Calculated properties

At the ωB97M-V/SMD//B3LYP-D4 level, Si-N bond scission by aqueous HF in Si(OH)3-NHSiH3 (a model cluster for Si3N4) (no explicit water beyond the model, etchant concentration 1 mol·L⁻¹, associative mechanism) (remark: this method missed its lab check) shows a Gibbs energy of the reactant complex relative to the separated reactants (25 °C) of 5.8 kJ/mol, a Gibbs energy of the first transition state relative to the separated reactants (Si-F forms and H transfer, 25 °C) of 50.2 kJ/mol, a Gibbs energy of the intermediate relative to the separated reactants (adduct, 25 °C) of -41.3 kJ/mol, a Gibbs energy of the second transition state relative to the separated reactants (Si-N breaks, 25 °C) of -30.8 kJ/mol and a Gibbs energy of the product complex relative to the separated reactants (25 °C) of -57.2 kJ/mol.
According to PBEsol ΔSCF on r²SCAN+rVV10 geometries, a C atom (in a molecule with no bond to the surface; bonded to 2 H, N and C; one of 4 alike) of intact adsorbed Hf(NEtMe)4 on hydroxylated α-Al2O3(0001) slab carrying 15.3 bridging OH groups per square nanometer of surface (adsorbate coverage of 0.73 per nm²) (remark: its lab check passed, but had no case like this) has a core-level C 1s binding energy (from the vacuum level of the adsorbate-free surface, calibrated to one measured line) of 290.08 eV.
According to rev-vdW-DF2, an ordered monolayer of the carboxylic acid C12H24O3 (R-COOH → RCOO* + ½ H2, R = 11-hydroxyundecyl) on bare Ni(111) (3.85 molecules per nm², 1 per cell) (remark: not checked against measurements) has a reaction energy per molecule (from the uncoated surface and the gas, negative if favourable) of -1.81 eV, a reaction energy per area (from the uncoated surface and the gas, negative if favourable) of -7.0 eV/nm² and a work function of the uncoated surface of 5.37 eV.
According to r²SCAN molecular dynamics, one impact of a neutral 35 eV Ar atom on rearranged form of amorphous SiO2 with F (incident along the normal, aimed at a point 0.1 Å from the highest atom, which is F, on a line that passes 0.10 Å from F 0.8 Å above the top and 1.02 Å from Si 0.4 Å below the top, slab at 0 K, depths below the host's highest atom, negative above it) (remark: the total energy wasn't well conserved; one trajectory, not a mean; a learned potential made the glass) has a kinetic energy of the projectile (at 55.7 fs) of 1.21 eV, a kinetic energy of the projectile (at 81.7 fs) of 1.18 eV, a kinetic energy of the projectile (at 230.4 fs) of 1.47 eV, a kinetic energy of the projectile (at 402.4 fs) of 0.19 eV, a kinetic energy of the projectile (at 588.4 fs) of 0.70 eV and a kinetic energy of the projectile (at 831.4 fs) of 0.36 eV.